Simulation summary

Pr2ScPt2 [C2/m] was studied in DFT-r2SCAN, where its E_f equals -1.1 eV/atom.
Within DFT-r2SCAN, Al₃CuNd [I4mm] is found to have an E_f of -0.5 eV/atom.
Ba2Pt2Cd [Immm] was studied in DFT-PBE, where its E_f equals -0.7 eV/atom.
Within DFT-r2SCAN, Cl₁₈Dy₅Na₃ [P3] is found to have an E_f of -2.5 eV/atom.
Within r2SCAN+rVV10, CoNbO₄ [C2/m] is found to have an E_f of -2.2 eV/atom.
PtThZn [Pnma] was studied in DFT-PBEsol, where its E_f equals -0.9 eV/atom.
Within DFT-r2SCAN, tetragonal double perovskite Ba₂O₆TaY is found to have an E_f of -3.5 eV/atom.
NTlZr₂ MAX phase was studied in DFT-r2SCAN, where its E_f equals -1.1 eV/atom.
Ga₂Ni [Fm-3m] was studied in DFT-r2SCAN, where its E_f equals -0.3 eV/atom.
Within DFT-r2SCAN, Cu₂LaLu [Fm-3m] is found to have an E_f of -0.1 eV/atom.
Re2C [P63/mmc] was studied in DFT-r2SCAN, where its E_f equals -0.1 eV/atom.
Pd2Au2ZnGa3 [P1] was studied in DFT-r2SCAN, where its E_f equals -0.4 eV/atom.